| Crystal | System | Method | Remark | Result |
|---|---|---|---|---|
| thermal ALD of Mo on Mo(110) from MoI4, then H2O | doses: 10 Pa for 2 s then 100 Pa for 10 s, with 5 s purges | a mean-field microkinetic model on rev-vdW-DF2 (worse than guessing on published processes) | this model missed its lab check; saturation is unsure, as dense layers rebuild the surface; no growth of Mo, with solid MoO2 favoured; that may be false, as this functional puts deposition too far uphill; the outcome rests on a by-product's vapour pressure, which is very unsure | net growth per cycle (GPC) of Mo at 400 °C 0.00 atoms/nm² |
| thermally activated (plasma-free) ALD of MoSi2 on tetragonal MoSi2(112) with Si termination, exposures in the order MoCl5, SiCl4, H2 | doses: 10 Pa for 2 s then 100 Pa for 10 s then 100 Pa for 10 s, with 5 s purges | a mean-field microkinetic model on optB88-vdW//rev-vdW-DF2 (worse than guessing on published processes) | this model missed its lab check; some by-products' volatility is assumed; saturation is unsure, as dense layers rebuild the surface; no growth of MoSi2, with solid MoCl2 favoured; that may be false, as this functional puts deposition too far uphill; not yet steady | net growth per cycle (GPC) of Mo at 100 °C 0.00 atoms/nm²; net growth per cycle (GPC) of Si at 100 °C -0.013 atoms/nm² |